DFT results

ωB97M-V/SMD//B3LYP-D4 predicts that the breaking of the Si-Ge bond in a cluster model of SiGe, Si(GeH$_{3}$)F$_{2}$-GeH$_{3}$, on reaction with F⁻ in the aqueous phase (3 additional explicit water molecules, 1 M etchant, associative mechanism) (remark: this method missed its lab check; the change with temperature is unreliable; ωB97M-V's barriers for Ge and SiGe are far above those from measured etch rates) has a Gibbs energy barrier at 80 °C (largest rise from the reactants or any minimum reached first) of 43.4 kJ/mol and a log10 of the Eyring rate per bond in s⁻¹ (80 °C, 1 mol/L of etchant) of 6.5. r²SCAN ΔSCF predicts that a Ti atom (bonded to 3 N at 2.08 to 2.09 Å and 2 O at 2.17 to 2.29 Å; 3.5 Å from the defect's centre; in the electrode's outer plane that the polarization points towards) at F on O's site (2.0 Å into the orthorhombic Hf0.5Zr0.5O2 from the electrode's outer plane that the polarization points towards) in a stack of TiN(111)/o-Hf$_{0.5}$Zr$_{0.5}$O$_{2}$/TiN(111) capacitor with 5.6 excess O atoms/nm² (remark: atoms' shifts narrowly missed their lab check; one small model of the interface; the oxide has a head-to-head domain wall) has a core-level Ti 2p binding-energy shift (relative to the same atom without the defect) of -0.20 eV. r²SCAN+rVV10 predicts that a gain peak (mostly the rock of CH3 bonded to N) in the infrared difference spectrum (after less before, reacting groups only, field normal to the surface, 20 cm-1 line width) of the step Si-H* + Hf(NEtMe)4 → Si-Hf(NEtMe)3* + HNEtMe on H–Si(100)(2×1) with one Si–H bond per dimer atom (simulation cell of 1.2 nm²) (remark: not checked against measurements; this method's intensities are noisy on Si and Ge, and weak ones by twofold or more; the product may have lower forms) has an infrared intensity gained (per cell, as that of one line of the same height) of 9.4 km/mol. BEEF-vdW + harmonic transition-state theory on rescaled rev-vdW-DF2 geometries and vibrations gives inward diffusion of N at the Si-terminated tetragonal MoSi2(112) surface (1.2 N atoms/nm², from its most stable site on the surface to that up to 2.15 Å deep) (remark: not checked against measurements) a log10 of the rate constant in s⁻¹ (200 °C) of -10.8, a log10 of the rate constant in s⁻¹ (300 °C) of -6.6 and a log10 of the rate constant in s⁻¹ (400 °C) of -3.7. scalar-relativistic r²SCAN gives an isolated system of one neutral phosphorus atom and one neutral chlorine atom (most stable electronic state found) a highest occupied orbital energy (0.15 Å apart) of -3.66 eV, a highest occupied orbital energy (0.2 Å apart) of -2.38 eV, a highest occupied orbital energy (0.25 Å apart) of -6.11 eV, a highest occupied orbital energy (0.3 Å apart) of -8.61 eV, a highest occupied orbital energy (0.35 Å apart) of -9.36 eV and a highest occupied orbital energy (0.4 Å apart) of -6.97 eV. detailed balance with unit sticking on rev-vdW-DF2 predicts that Al(N(CH$_{3}$)$_{2}$)2(Me-amd)(ads) on Al$_{3}$Sc(111) (Al/Sc termination) (Me-amd: N,N'-dimethylacetamidinate) (remark: this method missed its lab check on binding energies) has a log10 of the desorption rate constant in s⁻¹ (200 °C) of 2.6, a log10 of the desorption rate constant in s⁻¹ (300 °C) of 5.8 and a log10 of the desorption rate constant in s⁻¹ (400 °C) of 8.0. r2SCAN gives the H-Al pair (H$_\text{i}$–Al$_\text{Si}$) in α-quartz SiO$_{2}$ (C1-symmetric defect with net charge 0) a bond length H-O (at the defect) of 0.980 Å, a distance H···O (to the nearest acceptor that the defect's H faces) of 2.188 Å and a net spin moment of 0 μB. r²SCAN+rVV10 gives Si$_{2}$Cl$_{6}$ on β-Si$_{3}$N$_{4}$(0001) (6.0 F/nm², 6.0 NH/nm²) (intact molecule, surface coverage 0.67 nm^-2) (remark: not checked against measurements) an adsorption energy (negative if bound) of -0.59 eV. B2GP-PLYP-D3(BJ)//ωB97X-D3(BJ) predicts that electron-impact ion-pair formation from gas-phase CH$_{2}$FO giving HCHO⁺ and F⁻ (parent molecule: fluoromethoxy radical) (remark: not checked against measurements) has a thermochemical threshold energy at 0 K of 9.25 eV. ωB97M-V/SMD//B3LYP-D4 with no outer waters predicts that the ligand exchange [Ti(OH)$_{4}$(H$_{2}$O)$_{2}$] + C$_{2}$H$_{5}$NO$_{2}$ → [Ti(C$_{2}$H$_{4}$NO$_{2}$)(OH)$_{3}$(H$_{2}$O)] + 2 H$_{2}$O in water (ligand, in any protonation state: glycinate) (remark: not checked against measurements, and ωB97M-V/SMD's mean absolute error on binding constants is 8.1 log units) has a log10 of the equilibrium constant at 25 °C of 8.9 and a standard Gibbs energy of reaction at 25 °C of -50.7 kJ/mol. scalar-relativistic r²SCAN gives an isolated system of one neutral strontium atom and one neutral antimony atom (Φ = V/V$_{C}$, with V$_{C}$ the bare-nucleus Coulomb repulsion, lowest electronic state found) (remark: not checked against measurements) a screening function (2.2 Å apart) of 0.000148, a screening function (2.4 Å apart) of 1.51e-05, a screening function (2.6 Å apart) of -7.04e-05 and a screening function (2.8 Å apart) of -0.000123. ωB97M(2)//PBE0-D3(BJ) gives the gas-phase reaction Al(CH3CH(CH2)CH3)2(EtCp) → AlH(CH3CH(CH2)CH3)(EtCp) + CH3C(CH2)CH3 (remark: the same calculation in ωB97M-V missed its lab check) a reaction enthalpy at 298 K of 102.6 kJ/mol. LAK on r²SCAN geometries gives an O atom (bonded to 2 In, 1 Ga and 1 Zn; 3.76 Å from the defect) at interstitial H (charge +1; as a hydroxyl; nearest metals In at 2.4 Å, In at 2.6 Å, In at 2.8 Å, In at 2.9 Å and In at 3.4 Å) in a-InGaZnO (In:Ga:Zn = 3:1:2) (remark: such values missed their lab check; a learned potential made the glass; the sign means little, as η is near 1) a quadrupole coupling C_Q of ¹⁷O of -1.27 MHz. r²SCAN+rVV10 predicts that the etch step SF6(g) → 2 F (each on 2 Cu) + SF4 (on 1 Cu), where the SF4 is held only through its F, with no bond from its S to the surface (SF6 breaking its S-F bond) on adsorbate-free Cu(100) (cell area 1.01 nm²) (remark: a structure isn't fully relaxed) has a Bader charge of the reacting Cu atom at the transition state of 0.10 e, a Bader charge of the reacting S atom at the transition state of 3.31 e and a Bader charge of the reacting F atom at the transition state of -0.61 e. scalar-relativistic r²SCAN predicts that an isolated system of one neutral gallium atom and one neutral mercury atom (energy: CM frame, scattering: classical, potential: repulsive part, state: lowest found) (remark: not checked against measurements) has a momentum-transfer cross section (at 100 eV) of 4.81 Å², a momentum-transfer cross section (at 300 eV) of 3.12 Å², a momentum-transfer cross section (at 1000 eV) of 1.75 Å² and a momentum-transfer cross section (at 3000 eV) of 0.972 Å². r2SCAN gives an O atom (bonded to 1 In, 1 Ga and 1 Zn; to 1 In, 1 Ga and 2 Zn without the defect; 2.37 Å from the defect) at an O vacancy (charge +2; the missing O was bonded to 2 In and 2 Zn; nearest metals Zn at 2.4 Å, In at 2.4 Å, In at 2.4 Å, Zn at 2.9 Å and Zn at 3.4 Å) in a-InGaZnO (In:Ga:Zn = 1:1:4) (remark: such values missed their lab check; a learned potential made the glass) a quadrupole coupling C_Q of ¹⁷O of 5.13 MHz and a field-gradient asymmetry η of 0.31. harmonic transition-state theory on r²SCAN+rVV10//rev-vdW-DF2 gives the reaction Ru(cymene)(chd)* → Ru(cyclo[C(CH(CH3)2)CHCHC(CH2)CHCH])(chd)* + H* on Ru(0001) precovered with 5.7 NH per nm² (1.59 nm² cell, chd: 1,3-cyclohexadiene, cymene: p-cymene) (remark: the same calculation in rev-vdW-DF2 missed its lab check on clean surfaces' barriers; may be too fast, as any rise to the separated fragments isn't counted) a log10 of the forward rate constant in s⁻¹ (200 °C) of 8.0, a log10 of the forward rate constant in s⁻¹ (300 °C) of 8.7 and a log10 of the forward rate constant in s⁻¹ (400 °C) of 9.1. ωB97M-V//ωB97X-D3(BJ) gives the gas-phase dissociation SnMe3(OCH2CF3) → SnMe3 + OCH2CF3 (remark: not checked against measurements) a bond dissociation energy at 0 K of 3.76 eV. r²SCAN+rVV10 predicts that antipolar orthorhombic (Pbca) Hf$_{0.5}$Zr$_{0.5}$O$_{2}$ doped with 6.25 cat.% Sc, charge-compensated by oxygen vacancies on 1.56% of the O sites (epitaxially strained to the (001) plane of the polar phase at +1% biaxial strain, in its own lowest-energy orientation, single Hf$_{15}$Zr$_{15}$Sc$_{2}$O$_{63}$ SQS) (remark: not checked against measurements) has an energy relative to the polar Pca21 film of -17.7 meV per formula unit. ωB97X-D3(BJ) predicts that gaseous Zn(nBu)⁺ (singlet, cation of: butylzinc) has a Zn-C distance (center to ligand) of 1.970 Å. r²SCAN-D4//ωB97X-D3(BJ) predicts that the GeH$_{3}$ + OH dissociation channel of the isolated GeH$_{3}$(OH) molecule (remark: not checked against measurements) has a bond dissociation energy at 0 K of 4.06 eV. PBE0-D3(BJ)//ωB97X-D3(BJ) predicts that the gas-phase dissociative electron attachment e⁻ + TaF4(NH2) → TaF3(NH2)⁻ + F (remark: not checked against measurements) has a thermochemical threshold energy at 0 K of 4.86 eV. r²SCAN on r²SCAN+rVV10 geometries predicts that a free-standing (10-10) film of 6 cation layers cut from wurtzite (P63mc) GaN (2×1 cell, with 3 H2O taken up on each face per 33 Å² cell) (remark: not checked against measurements) has an energy relative to the bulk wurtzite (P63mc) phase and free H2O at 0 K of -160.4 meV per cation. transition-state theory on optB88-vdW//r²SCAN+rVV10 predicts that the reaction MoO2Cl2 → MoO2Cl* + Cl* at a full inhibitor layer of (dimethylamino)trimethylsilane (bound by SiMe3(NMe2) → SiC3H9* + C2H6N*; 1.3 per nm²), less one molecule per cell, on bare C54 TiSi$_{2}$(001) surface (surface cell area 1.57 nm², p = 10 Pa) (remark: not checked against measurements; its electronic state is in doubt; the product can fall back, so it assumes a further step that takes 1 s; the slab has a lower form; with estimated vibrations) has a log10 of the net rate per site in s⁻¹, ignoring competing reactions (250 °C) of -2.6, a log10 of the net rate per site in s⁻¹, ignoring competing reactions (400 °C) of -2.0 and a log10 of the net rate per site in s⁻¹, ignoring competing reactions (550 °C) of -1.7.